CdBeTe2 (Pna2_1)
functional: r2SCAN+rVV10
ΔE_f: -0.47 eV/atom